Within ωB97M-V//ωB97X-D3(BJ), gaseous SnH2Cl (name: chlorodihydridotin) is found to have a contribution of tin 5p atomic orbitals to the molecular orbital holding the excess electron in the relaxed anion of 52 %, a contribution of tin 5s atomic orbitals to the molecular orbital holding the excess electron in the relaxed anion of 22 %, a contribution of hydrogen 1s atomic orbitals to the molecular orbital holding the excess electron in the relaxed anion of 15 %, a contribution of chlorine 3p atomic orbitals to the molecular orbital holding the excess electron in the relaxed anion of 9 % and a root-mean-square (RMS) radius of the orbital occupied by the extra electron in the geometry-optimized anion of 2.0 Å.